Within HSE, SbAl4PAs4 (Imm2) (at 2 GPa) is found to have a near-Fermi-level density of states (DOS, window half-width ≈ 0.2 eV) of 0.135 states/eV per atom. CoNi2Si3 (P4/mmm) was studied in WC, where its near-Fermi-level density of states (DOS, window half-width ≈ 0.2 eV) equals 0.438 states/eV per atom. TaPt6Sn intermetallic (P4/mmm) ((001)-plane biaxial strain: -1.5%) was studied in OFR2, where its near-Fermi-level density of states (DOS, window half-width ≈ 0.2 eV) equals 0.548 states/eV per atom, its energy relative to the unstrained structure equals 8.161 meV per atom and its half-trace of the in-plane stress tensor (compression negative) equals -5.397 GPa. iron titanium silicide (FeTi2Si2) (P4/mbm) ((100)-plane biaxial strain: +1%) was studied in r²SCAN, where its near-Fermi-level density of states (DOS, window half-width ≈ 0.2 eV) equals 0.430 states/eV per atom, its spin polarization ratio near the Fermi energy equals -18.94 % and its maximum spin magnetic moment on a single atom equals 2.291 μB. Within GGA-PBEsol, cesium technetium fluoride (CsTcF6) (R-3m) ((0001)-plane biaxial strain: +1.5%) (remark: doubtful: the average over energy may be far from the value at the Fermi level itself, and can even change the other way) is found to have a near-Fermi-level density of states (DOS, window half-width ≈ 0.2 eV) of 1.950 states/eV per atom. zinc indium antimonide (Zn2InSb2) (I4/mmm) was studied in WC, where its near-Fermi-level density of states (DOS, window half-width ≈ 0.2 eV) equals 0.328 states/eV per atom. TiPt2Al5 intermetallic (I4/mmm) (uniaxial [100] strain of -2.4%) was studied in HSE, where its near-Fermi-level density of states (DOS, window half-width ≈ 0.2 eV) equals 0.265 states/eV per atom, its energy relative to the unstrained structure equals 4.851 meV per atom and its uniaxial stress (tension positive) equals -4.268 GPa. Within r²SCAN+D3(BJ)-ATM, zirconium aluminum nitride (Zr3AlN) (Cmcm) ((010)-plane biaxial strain: -0.8%) is found to have a near-Fermi-level density of states (DOS, window half-width ≈ 0.2 eV) of 0.538 states/eV per atom. PbSiGe2 (Amm2) (uniaxial [100] strain of +1.6%) was studied in GGA-PBEsol, where its near-Fermi-level density of states (DOS, window half-width ≈ 0.2 eV) equals 0.084 states/eV per atom, its energy relative to the unstrained structure equals 1.545 meV per atom and its uniaxial stress (tension positive) equals 1.263 GPa. Within r²SCAN+rVV10, a sheet of WMo2ReS8 is found to have a near-Fermi-level density of states (DOS, window half-width ≈ 0.2 eV) of 0.276 states/eV per atom. A15 NiV3 (uniaxial [111] strain of -2%) was studied in GGA-PBEsol, where its near-Fermi-level density of states (DOS, window half-width ≈ 0.2 eV) equals 1.457 states/eV per atom, its energy relative to the unstrained structure equals 3.514 meV per atom and its uniaxial stress (tension positive) equals -4.500 GPa. Within HSE, tungsten arsenide (WAs) (Pnma) ((001)-plane biaxial strain: +2%) is found to have a near-Fermi-level density of states (DOS, window half-width ≈ 0.2 eV) of 0.287 states/eV per atom, an energy relative to the unstrained structure of 9.956 meV per atom and a half-trace of the in-plane stress tensor (compression negative) of 4.776 GPa.